DFT results

Task: estimate the DFT (r2SCAN) result for the CaSn3–diamond(110) interface.
Answer: interface energy 4.19 J/m²